crystal & case & functional & remark & lanthanum-139 principal hyperfine constant closest to zero [MHz] & middle eigenvalue of the ¹³⁹La hyperfine interaction tensor (ordered by absolute value) [MHz] & principal ¹³⁹La hyperfine coupling of largest magnitude [MHz] \\
\hline
hafnon (HfSiO$_4$) & aluminum–lanthanum complex (AlSi–LaHf), charge -1, spin 1/2, about C1 symmetry, nucleus: La with 8 O at 2.30 to 2.48 Å, part of the defect, 4.8 Å from the atom with the most spin & HSE & the isotropic part lacks core polarization & 16.3 & 16.3 & 51.8 \\
A-type La$_2$O$_3$ & nitrogen–nitrogen complex (NO–NO), charge +1, spin 1/2, on the O site with 6 La at a mean 2.73 Å and the O site with 4 La at a mean 2.39 Å, about Cs symmetry, nucleus: La with 2 N at 2.34 to 2.70 Å and 5 O at 2.35 to 3.01 Å, 2.7 Å from the atom with the most spin, mean of 2 alike & HSE & this charge is never the stable one; the isotropic part lacks core polarization & -6.34 & 6.84 & -8.26 \\